DFT-r2SCAN run on H_i defect in amorphous In-Ga oxide, cation ratio In:Ga = 3:1, charge -1, as a hydroxyl whose O is bonded to In at 2.25 Å, In at 2.28 Å, In at 2.36 Å, with the next O 1.56 Å from H (remark: a learned potential made the glass; this method's wavenumbers just missed their lab check) finished: harmonic O–H stretch wavenumber = 2762 cm⁻¹, r(O–H) = 1.013 angstrom, Bader charge on H = 0.61 e
DFT-r2SCAN run on H interstitial in 2:2:1 (In:Ga:Zn) amorphous In-Ga-Zn oxide, charge +1, as a hydroxyl whose O is bonded to Ga at 1.83 Å, In at 2.18 Å, with the next O 1.69 Å from H (remark: a learned potential made the glass; this method's wavenumbers just missed their lab check) finished: harmonic O–H stretch wavenumber = 3268 cm⁻¹, r(O–H) = 0.986 angstrom, Bader charge on H = 0.63 e
DFT-r2SCAN run on interstitial H in amorphous In-Zn oxide (In:Zn = 2:1), charge +1, as a hydroxyl whose O is bonded to Zn at 2.04 Å, In at 2.21 Å, In at 2.27 Å, with the next O 2.05 Å from H (remark: a learned potential made the glass; this method's wavenumbers just missed their lab check) finished: harmonic O–H stretch wavenumber = 3448 cm⁻¹, r(O–H) = 0.981 angstrom, Bader charge on H = 0.60 e
DFT-r2SCAN run on interstitial H in amorphous InGaZnO4 (cooled at 3 K/ps), charge -1, as a hydroxyl whose O is bonded to Zn at 2.02 Å, In at 2.17 Å, In at 2.32 Å, with the next O 1.84 Å from H (remark: a learned potential made the glass; this method's wavenumbers just missed their lab check) finished: harmonic O–H stretch wavenumber = 3253 cm⁻¹, r(O–H) = 0.990 angstrom, Bader charge on H = 0.61 e